[DFT (PBEsol)] grain-boundary Mo in fcc Cu, S11 (113)[1-10] symmetric tilt boundary, 1 solute atom per 0.85 nm² (remark: the same calculation in r2SCAN missed its lab check): ΔE_seg for the most stable segregation site, bulk Cu substitutional reference (negative = attractive) = -0.20 eV